Computed values

RPBE gives a 5-atom Fe cluster on TiN(111), with a full layer of O in the places of the next N (unreacted with the surface) (remark: the same calculation in r2SCAN+rVV10 missed its lab check; a larger cell may hold a lower, longer shape; an idealized termination) an energy difference between heaped or upright and flat-lying structures (former minus latter) of -0.13 eV.
RPBE predicts that an adsorbed tungsten cluster of 6 atoms on clean NiAl(110) (prior to any reaction with the substrate) (remark: the same calculation in r2SCAN+rVV10 missed its lab check; a larger cell may hold a lower, longer shape) has an energy difference between heaped or upright and flat-lying structures (former minus latter) of -0.03 eV.
RPBE predicts that an adsorbed tantalum cluster of 5 atoms on clean RuAl(110) (prior to any reaction with the substrate) (remark: the same calculation in r2SCAN+rVV10 missed its lab check) has an energy difference between heaped or upright and flat-lying structures (former minus latter) of 0.20 eV.
r2SCAN+rVV10 gives a 5-atom Sb cluster adsorbed on H-passivated Si(100)-2×1, one H bonded to every dimer atom (prior to any reaction with the substrate) (remark: this method missed its lab check; the flat form isn't level) an energy difference between heaped or upright and flat-lying structures (former minus latter) of -1.08 eV.
HSE06+D3(BJ)//r2SCAN+rVV10 gives an adsorbed rhenium cluster of 6 atoms on clean AlN(10-10) (prior to any reaction with the substrate) (remark: the same calculation in r2SCAN+rVV10 missed its lab check; a larger cell may hold a lower, longer shape; the program warned about an electronic state; the flat form isn't level) an energy difference between heaped or upright and flat-lying structures (former minus latter) of 0.91 eV.
r2SCAN+rVV10 gives a 4-atom Mn cluster on bare C54-TiSi2(001) (unreacted with the surface) (remark: this method missed its lab check; rests on an intact structure that is metastable against reacting with the surface; its magnetic state differs between methods; the thin slab distorts; the surface is metastable, as it has a lower form) an energy difference between heaped or upright and flat-lying structures (former minus latter) of 1.08 eV.
r2SCAN+rVV10 gives an adsorbed palladium cluster of 6 atoms on clean TaC(100) (prior to any reaction with the substrate) (remark: this method missed its lab check) an energy difference between heaped or upright and flat-lying structures (former minus latter) of 0.21 eV.
r2SCAN+rVV10 predicts that Ru_6 on hydroxylated m-HfO2(-111) (2.3 terminal and 2.3 bridging OH groups per nm²) (prior to any reaction with the substrate) (remark: this method missed its lab check; rests on an intact structure that is metastable against reacting with the surface; the flat form may be barely stable, or a saddle; the flat form isn't level) has an energy difference between heaped or upright and flat-lying structures (former minus latter) of -3.13 eV.
rev-vdW-DF2 predicts that a 4-atom indium cluster supported on β-Si3N4(10-10) bearing 4.5 NH2 and 4.5 NH per square nanometre (prior to any reaction with the substrate) (remark: the same calculation in r2SCAN+rVV10 missed its lab check; may include a change of the surface itself) has an energy difference between heaped or upright and flat-lying structures (former minus latter) of 0.47 eV.
r2SCAN+rVV10 gives W_3 cluster on graphene (prior to any reaction with the substrate) (remark: this method missed its lab check) an energy difference between heaped or upright and flat-lying structures (former minus latter) of -0.07 eV.
DFT (PBEsol) gives 6-atom palladium cluster on the (111) surface of iridium (prior to any reaction with the substrate) (remark: the same calculation in r2SCAN+rVV10 missed its lab check; a larger cell may hold a lower, longer shape) an energy difference between heaped or upright and flat-lying structures (former minus latter) of 1.23 eV.
r2SCAN+rVV10 gives an adsorbed antimony cluster of 3 atoms on clean InP(110) (prior to any reaction with the substrate) (remark: this method missed its lab check) an energy difference between heaped or upright and flat-lying structures (former minus latter) of 0.68 eV.